DFT results

Formula	Space group	System	Theory	Remark	Result
Co3NiCu2	P-6m2	(11-20) surface, 6.2 Å film	EAM (force field)	-	surface energy σ 2.02 J/m2
MnIr5 intermetallic	Cmmm	(010)-oriented surface, 17.0 Å film	r2SCAN	doubtful	E_vac − EF 5.32 eV